First-principles data

r2SCAN+U predicts that KZn2UCl8 [R-3] has a distance to the next valence band of its spin of 0.00 eV and a distance to the valence top of the other spin of 1.95 eV.